1. orthorhombic WSnO4, (001) in-plane biaxial strain of +1.5%: DFT (PBEsol) lowest optical phonon at the zone centre (negative if imaginary) 24.17 cm⁻¹
2. fergusonite LaNbO4, +2.4% biaxial strain parallel to (001), zero out-of-plane strain: DFT (PBEsol) lowest optical phonon at the zone centre (negative if imaginary) 87.52 cm⁻¹, mean electronic relative permittivity 4.763, long-wavelength refractive index (mean over directions) 2.183; vs observed: unstrained LaNbO4 (fergusonite, C2/c): refractive index 2.094 (single crystal, middle principal value)